{"formula": "SiHCl2 on N(CH3)2-covered, Si-terminated TaSi2(10-12) (N(CH3)2 coverage 3.9 nm⁻²)", "case": "surface cell area 1.53 nm²", "xc": "rev-vdW-DF2", "remark": "the layer rearranges into a higher form than its reference, and a lower one may exist", "minimum bond length from adsorbed-species silicon to surface tantalum [Å]": 2.62, "shortest Si_ads–Si_surf distance [Å]": 2.89, "max. Cl-Si bond length (adsorbate) [Å]": 2.17, "d(Si–H) in the adsorbate [Å]": 1.50}